DFT results

Compound; Method; Remark; Zr-N bond length in the transition state (breaking bond) [Å]; d(N–H) at the transition state for the incipient bond [Å]; Magnitude of the imaginary vibrational wavenumber at the saddle point, slab kept rigid [cm-1]; net Bader charge of the adsorbate at the transition state [e]; Zero-point vibrational energy correction to the forward reaction barrier [eV]
reaction Zr(N(CH3)2)3(Cp)* + H* → Zr(N(CH3)2)2(Cp)* + HN(CH3)2* on Al-terminated D023-ZrAl3(110); rev-vdW-DF2; "the saddle is only one stage's, and another may be higher; DFT didn't follow the whole path"; 2.20; 1.51; 1302; -0.69; -0.04